Simulation summary

Crystal; Space group; System; Functional; Remark; Result; lab value
monoclinic ordered PtPd3As0.5P0.5; Cm, monoclinic; -; vdW-DF; doubtful: it includes the strain energy of another functional's geometry; heat of formation -0.16 eV atom⁻¹; -
orthorhombic calcium hafnate; Imma, orthorhombic; neutral point defect v_Ca, supercell size: 30 atoms, reference: pure elements; DFT-r2SCAN; -; E_f 9.78 eV; -
cubic AgCu4Sn; F-43m, cubic; -; MS-B86bl; -; density of electronic states g(E) within roughly 0.4 eV on either side of the Fermi level 0.366 states/eV per atom; -
tetragonal germanium ditelluride (110); I-42d, tetragonal; d_slab = 8.3 Å; DFT (LDA); doubtful: it includes the strain energy of another functional's geometry; specific surface energy 0.35 J/m²; -
tetragonal ordered GaAs0.6Sb0.4 (100); I-4m2, tetragonal; d_slab = 4.1 Å; DFT-HSE06; -; calculated minimum direct band gap 1.537 eV; "GaAs0.6Sb0.4 (alloy, F-43m): band gap 0.95 eV (298 K, E0 transition; flash-evaporated films and bulk samples, optical measurement)"
tetragonal VCrPd6; P4/mmm, tetragonal; -; MVS; -; "density of electronic states g(E) within roughly 0.4 eV on either side of the Fermi level 1.060 states/eV per atom; spin polarisation near the Fermi level 53.50 %; largest atomic spin magnetic moment 3.582 μ_B"; -
AlSCl; P21/m; neutral S-on-Cl antisite, 48-atom cell, from the pure elements; r²SCAN+D3(BJ)-ATM; -; E_f 2.79 eV; -
tetragonal Cd5OS4 (100); I-4m2, tetragonal; d_slab = 8.1 Å; DFT-PBEsol; doubtful: the cells may differ in a second way, such as a distortion that only some of them made, so their differences needn't come from the stated change; calculated minimum direct band gap 1.193 eV; -
Zn3V2O8; Cmce; Te substituting for Zn (site 1 of 2), 1 in 6; DFT-r2SCAN; -; "a 6.125 Å; b-axis lattice constant 11.62 Å; lattice parameter c 8.451 Å; average bond length at the dopant site (6 nearest neighbors) 2.154 Å; relative change in volume per atom 4.457 %"; -
MgCdZn2Se4; Cm; (010) surface, 6.2 Å film; DFT-PBEsol; -; valence band maximum below the vacuum level 5.72 eV; -
rhombohedral BaNi2P2O8; R-3, rhombohedral; point defect Sn_P, 1 of 8 replaced; DFT-r2SCAN; "not the ground state; doubtful: it includes the strain energy of another functional's geometry"; substitutional energy 6.29 eV; -
A15 Mo3Sn; -; point defect Lu_Sn, 1 of 8 replaced; MS-B86bl; doubtful: it includes the strain energy of another functional's geometry; substitutional energy 1.45 eV; -
monoclinic ordered Hf0.5Zr0.5STe; C2/m, monoclinic; atomically thin sheet, N = 2 layers; optB88-vdW; -; density of electronic states g(E) within roughly 0.2 eV on either side of the Fermi level 0.135 states/eV per atom; -
cubic Cs2KRhCl6; Fm-3m, cubic; point defect Ba_K, 1 of 4 replaced; DFT-r2SCAN; -; "net magnetic moment of the simulation cell (spin only) 1 μ_B; largest atomic spin magnetic moment 0.260 μ_B"; -
Y2Pt2Sn; P4/mbm; -; DFT-r2SCAN; -; heat of formation -1.23 eV atom⁻¹; -
Mg7BiTe8; P-4m2; far pair; r²SCAN+D3(BJ)-ATM; doubtful: the cell, or its vacuum, may be too small for this result; pairwise interaction energy ΔE_int (positive = repulsive) -0.346 eV; -
monoclinic Fe6Ga2Al; C2/m, monoclinic; -; DFT-r2SCAN; -; "density of electronic states g(E) within roughly 0.4 eV on either side of the Fermi level 0.392 states/eV per atom; spin polarisation near the Fermi level -31.48 %; largest atomic spin magnetic moment 2.719 μ_B"; -
orthorhombic ordered Ba1.5Sr0.5Ca2Bi2S; Amm2, orthorhombic; -; DFT-HSE06; -; "density 5.152 g/cc; ⟨dNN⟩ 3.027 Å; a 7.464 Å; b-axis lattice constant 7.465 Å; lattice parameter c 18.05 Å; nearest-neighbor distance averaged over Sr atoms 3.005 Å"; -
tetragonal TaMo; P4mm, tetragonal; neutral point defect N_i, 24-atom simulation cell; DFT-r2SCAN; -; maximum host-atom displacement Δr_max 0.264 Å; -
ScInAlN3; P3m1; neutral N vacancy (next to 3 In and 1 Sc), 48-atom cell; r²SCANh; -; "calculated largest gap near EF 1.421 eV; calculated highest occupied to lowest unoccupied eigenvalue gap 0.000 eV"; -
orthorhombic LaZn4 (100); Cmcm, orthorhombic; d_slab = 9.4 Å; DFT-r2SCAN; -; specific surface energy 1.12 J/m²; -
orthorhombic Pb2CdSSe2 (100); Imm2, orthorhombic; d_slab = 10.3 Å; HSE12s; -; calculated electronic band gap 0.00 eV; -
hexagonal Nb4InSiC2; P-6m2, hexagonal; -; r²SCAN+SOC; -; density of electronic states g(E) within roughly 0.4 eV on either side of the Fermi level 0.420 states/eV per atom; -
Cd3Zn2S2Te3; R3m; -; Stillinger-Weber (force field); -; minimum optical phonon frequency ω_min at the Γ point (imaginary modes negative) 35.85 cm⁻¹; -
NaLi2BiBr6; R3; neutral Br vacancy (site 2 of 2), 40-atom cell, from the pure elements; DFT-HSE06; doubtful: it includes the strain energy of another functional's geometry; E_f 2.38 eV; -
rhombohedral PtPd3Al3Ge; R3, rhombohedral; neutral point defect v_Pt, 32-atom simulation cell; DFT-r2SCAN; -; density of electronic states g(E) within roughly 0.4 eV on either side of the Fermi level 0.202 states/eV per atom; -
Tl2SeBr6; I4/m; -; DFT-HSE06; -; volume per atom 33.0 Å³ per atom; -
V3Al; Cmmm; neutral Al vacancy, 36-atom cell; DFT-r2SCAN; -; "average displacement of first-nearest-neighbor atoms away from the defect site -0.135 Å; maximum host-atom displacement Δr_max 0.179 Å"; -
stannite-type copper cobalt tin selenide; -; point defect Zn_Cu, 1 of 8 replaced; DFT-PBEsol; -; substitutional energy -0.53 eV; -
trigonal Mo3S3Se2Te; P3m1, trigonal; neutral point defect Te_i, 36-atom simulation cell; DFT (LDA); -; "net magnetic moment of the simulation cell (spin only) 0.032 μ_B; largest atomic spin magnetic moment 0.009 μ_B"; -
monoclinic ordered Ba0.5Sr0.25Ca0.25Te; P2/m, monoclinic; -; PET-MAD-S 1.6 (machine-learned potential); -; mixing enthalpy with respect to R-3m BaSrTe2 and R-3m BaCaTe2 4.423 meV atom⁻¹; -
Mg8Ag6Sn; -; slab cut parallel to the (10-11) plane, film thickness ~13 Å, plane indexed on the ordered lattice, Zn replacing the outermost Ag atoms; DFT-HSE06; -; work function 3.94 eV; -